Simulation summary

## Ge3O4, film, in (010) orientation,, about 12 Å thick, with Se for the outermost O
PBEsol results
average nearest-neighbor distance: 1.982 Å
thickness between the outermost atoms: 12.86 Å
shortest interatomic distance between a substituted site and the remainder of the film: 2.414 Å

## CuMgSb [Cmc21], neutral lithium interstitial (Li_i), 24-atom cell
vdW-DF3-opt1 results
DOS near EF (about ±0.4 eV): 0.213 states/eV per atom

## Zn2Ag6Au, film, in (110) orientation,, about 11 Å thick (on the ordered crystal's own axes), with Cu for the outermost Ag
HSE06 results
calculated Eg: 0.00 eV

## SnInSr2 [P21/m]
PBEsol results
lowest optical-branch frequency at the BZ center (negative for an imaginary mode): 48.67 cm^-1

## Ga2In3P2Sb3 [C2], neutral phosphorus-site vacancy (VP), 30-atom cell, from the pure elements
PET-MAD-S 1.6 (machine-learned potential) results
ΔEf: 2.50 eV

## Mg5S4Se [I4/mmm]
PET-OMat-S (machine-learned potential) results
elastic stiffness constant C44: 50.58 GPa
ν_VRH: 0.222
polycrystalline longitudinal elastic wave velocity vl: 6.807 km s⁻¹
aggregate shear-wave velocity VS: 4.070 km s⁻¹
Debye characteristic temperature from elastic data: 507.2 K

## ordered Ga0.75Al0.25Sb [Pm], indium on the aluminum site (InAl), 1 in 4
HSE06 results
substitution energy E_sub: 0.21 eV

## Y6PdCu5 [Cmmm], Pt substituting for Cu (site 2 of 3), 1 in 15
LDA results
DOS near EF (about ±0.4 eV): 0.702 states/eV per atom

## ZnMgSi2O6 (001) surface [C2/c], 9.9 Å film
HSE12 results
valence band maximum below the vacuum level: 7.96 eV

## NaCsPo (100) surface [P4/nmm], 13.4 Å film
PBEsol results
surface energy per unit area: 0.27 J m-2

## La2O3-type U2N3 (0001) surface, 17.0 Å film
PBEsol results
vacuum work function: 3.99 eV

## Ga5InTeSe3S2 [Cm]
MACE-MPA-0 (machine-learned potential) results
remark: doubtful: it includes the strain energy of another functional's geometry
ΔE_mix vs. Cm InGa5TeSe5 and Cm InGa5TeS5: 3.093 meV per atom

## AlGa6N7 [Cm], neutral gallium-site vacancy (VGa) (site 1 of 6), 28-atom cell
PBEsol results
calculated largest energy gap near the Fermi level: 1.021 eV
calculated energy of the lowest unoccupied state relative to the highest occupied state: 0.121 eV

## Pd2Zn5, (100) film, about 13 Å thick, with Hg for the outermost Zn
HSE06 results
DOS near EF (about ±0.2 eV): 0.272 states/eV per atom

## Be4RbAs3 [P4/mmm]
HSE06 results
calculated largest energy gap near the Fermi level: 1.048 eV
calculated energy of the lowest unoccupied state relative to the highest occupied state: 1.048 eV

## Zr2O (001) surface [P42/mnm], 4.9 Å film
HSE12s results
calculated Eg: 0.00 eV

## ZnPd8Mg2 [Cmmm], indium on the magnesium site (InMg), 1 in 6
HSE06 results
DOS near EF (about ±0.4 eV): 0.508 states/eV per atom

## MgBaF4 (010) surface [Cmcm], 14.4 Å film
LDA results
remark: doubtful: it includes the strain energy of another functional's geometry
surface energy per unit area: 0.37 J m-2

## MgTl2SiSe4 [I-42m]
MVS results
CBM effective mass: 0.31 mₑ

## SnCdPbTe3 [Imm2]
LDA results
DOS near EF (about ±0.2 eV): 0.207 states/eV per atom

## Sc2BiY5O12 [P1]
PBEsol results
CBM effective mass: 1.65 mₑ

## InSbTe3 [Pnma], atomically thin sheet, 3 layers
HISS results
calculated Eg: 1.06 eV

## In4NP3 (11-20) surface [P3m1], 8.0 Å film
BEEF-vdW results
CBM depth below vacuum: 4.63 eV

## RhSrBaO3 (100) surface [C2/m], 6.5 Å film
r²SCAN+D3(BJ) results
surface energy per unit area: 0.79 J m-2

## Cu2Sb-type AlMnGe, cobalt on the aluminum site (CoAl), 1 in 8
HSE06 results
DOS near EF (about ±0.4 eV): 0.282 states/eV per atom
spin polarization P close to the Fermi level: -20.33 %
net spin magnetic moment per cell: 27.92 μ_B
maximum local spin moment: 3.562 μ_B

## AuCuRb2Cl2Br4 (100) surface [I4/mmm], 11.1 Å film
PBEsol results
CBM depth below vacuum: 5.38 eV

## MgTl2Cl4 [C2/m], (110) surface, 10.8 Å film
MS0 results
CBM depth below vacuum: 2.38 eV

## ScAu2Zn2Ga [P-3m1], (11-20) surface, 4.5 Å film
r²SCAN results
DOS near EF (about ±0.2 eV): 0.419 states/eV per atom

## CuPS [Pnma], tellurium on the phosphorus site (TeP), 1 in 8
PET-OMat-S (machine-learned potential) results
substitution energy E_sub: 1.37 eV

## Ge2PtS2Te2 [C2/m], atomically thin sheet, 3 layers
HSE06+D3 results
calculated Eg (direct): 1.323 eV

## Ni3Sn [Pmmn], (001) surface, 9.0 Å film
PBEsol results
surface energy per unit area: 1.55 J m-2

## Pt4ScCa2Si3 [C222], neutral silicon-site vacancy (VSi) (5-fold site), 30-atom cell
HSE06 results
DOS near EF (about ±0.4 eV): 0.412 states/eV per atom